Calculated properties

Crystal; Symmetry; System; experiment; Functional; Remark; Result
trigonal SnGe₃; P3m1; Sb_Ge (next to 1 Ge and 3 Sn), 1/27 substitution; -; PBE+D3(BJ); -; density of states within about 0.4 eV of the Fermi level 0.151 states/eV per atom
tetragonal CoNiSi₄; P4/mmm; (001) biaxial strain, ε∥ = -1%; -; LDA; -; density of states within about 0.4 eV of the Fermi level 0.180 states/eV per atom
Hf₂ZrSe₅Te; -; Te_Se⁰ (site 3 of 5) in a sheet, supercell of 27 atoms; -; LDA; doubtful; density of states within about 0.4 eV of the Fermi level 0.156 states/eV per atom
awaruite (FeNi₃); -; -; ordered moment 2.97 μB (Cu3Au type (L1_2), for Fe, 298 K, neutron diffraction and magnetization); LDA; -; "density of states within about 0.4 eV of the Fermi level 0.961 states/eV per atom; spin polarisation near the Fermi level -53.49 %; largest spin moment on one atom 2.748 μB"
TiHf2C2N; I4mm; Zr substituting for Hf (next to 2 C and 4 N), 1 in 10; -; PBE; -; density of states within about 0.4 eV of the Fermi level 0.234 states/eV per atom
hexagonal Re₂C; P6₃/mmc; V_Re⁰, supercell of 24 atoms; -; PBEsol; -; density of states within about 0.4 eV of the Fermi level 0.380 states/eV per atom
monoclinic CSi₃; C2/m; -; -; GFN1-xTB (tight binding); -; density of states within about 0.4 eV of the Fermi level 0.138 states/eV per atom
orthorhombic ZrW₂N₃; Cmc2₁; -; -; r2SCAN; -; density of states within about 0.4 eV of the Fermi level 0.266 states/eV per atom
Ta5NbN6; Pm; neutral N vacancy (site 1 of 6), 24-atom cell; -; PBEsol; -; density of states within about 0.4 eV of the Fermi level 0.228 states/eV per atom
Ta₃AlC₂ MAX phase; -; Fe_Al, 25% Fe substitution; -; r2SCAN; -; "density of states within about 0.4 eV of the Fermi level 0.270 states/eV per atom; spin polarisation near the Fermi level 7.55 %; net spin moment of the cell 2.046 μB; largest spin moment on one atom 2.300 μB"
TiMoC; P3m1; neutral C vacancy, 27-atom cell; -; PBE; -; density of states within about 0.4 eV of the Fermi level 0.688 states/eV per atom
Al; Fm-3m; -; -; PBEsol; -; density of states within about 0.4 eV of the Fermi level 0.402 states/eV per atom
trigonal NbSi₇C₈; P3m1; Ga_Si (site 6 of 7), 14.3% Ga substitution; -; LDA; -; density of states within about 0.4 eV of the Fermi level 0.157 states/eV per atom
cubic Ir₃In; Pm3̄m; -; -; BLYP; -; density of states within about 0.4 eV of the Fermi level 1.001 states/eV per atom
Sr2TiNbO6; P4/mmm; As substituting for O (next to 2 Ti), 8.33% As; -; PBEsol; -; density of states within about 0.4 eV of the Fermi level 0.172 states/eV per atom
orthorhombic Fe₃Ru; Imm2; -; -; PBEsol; -; "density of states within about 0.4 eV of the Fermi level 1.223 states/eV per atom; Drude plasma energy (mean over directions) 6.575 eV; resistivity times mean free path, ρλ (mean over directions) 4.787 10⁻¹⁶ Ω m²"